DFT results

HSE06 ΔSCF on r2SCAN+rVV10 geometries predicts that an N atom (bonded to 2 C, and to La of the surface) of intact adsorbed pyridine on La2O3(0001) (hexagonal, hydroxylated, 10.0 OH/nm²) (coverage 0.83 per nm²) (remark: its lab check passed, but had no case like this; one of several forms of this termination; the surface is metastable, as it has a lower form; a little less sure, as it converged slowly) has an EB(N 1s) (adsorbate-free surface E_vac = 0, calibrated to one experimental line) of 403.84 eV.